formula; space group; theory; mean atomic volume [Å3/atom]
scandium indium nitride (ScInN2); P-3m1; PET-OMAD-S (machine-learned potential); 12